Calculated properties

At the ωB97M-V//ωB97X-D3(BJ) level, the fragmentation of an isolated HNO₃ molecule into NO₂⁻ and OH upon electron attachment (parent molecule: nitric acid) (remark: not checked against measurements) shows a thermochemical threshold at 0 K of -0.17 eV.
According to r²SCAN, a Ga atom (bonded to 4 O; 3.06 Å from the defect) at an O vacancy holding one H (charge -1; as H on metal; the missing O was bonded to 2 Ga and 2 Zn; nearest metals Zn at 1.3 Å, Zn at 1.6 Å, Ga at 2.3 Å, In at 2.8 Å and Ga at 3.2 Å) in amorphous InGaZnO4 (cooled at 3 K/ps) (remark: not checked against measurements; a learned potential made the glass; it may ionize in a larger cell; metals trap two of the electrons, and in HSE06 such forms are almost never as stable as charge +1; without the cell's charged background, about 0.2 eV higher per unit of positive charge; with the core hole its sign may differ) has an initial-state chemical shift of the Ga 1s binding energy from its mean in the defect-free film of 0.25 eV and an initial-state Ga 1s core-level binding energy shift relative to the same atom in the defect-free structure of -0.02 eV.
At the HSE06 level, Ca-doped wurtzite ZnO with Ca on 25% of cation sites (stress-free, one quasi-random Zn36Ca12O48 cell, single domain) (remark: the same calculation in r2SCAN+rVV10 missed its lab check) shows a piezoelectric strain constant d33 of 26.7 pm/V, a piezoelectric strain constant d31 of -11.1 pm/V, a piezoelectric strain constant d15 of -9.9 pm/V and a d33,f piezo coefficient of a clamped thin film (c-axis direction) of 11.50 pm/V.
According to r²SCAN+rVV10, a free-standing (11-20) film of 8 cation layers cut from wurtzite (P63mc) GaN (bare) (remark: not checked against measurements) has an eff. coordination no., cation layer 1 from the surface, avg. of both faces of 3.0, an eff. coordination no., cation layer 2 from the surface, avg. of both faces of 4.0, an eff. coordination no., cation layer 3 from the surface, avg. of both faces of 4.0 and an eff. coordination no., cation layer 4 from the surface, avg. of both faces of 4.0.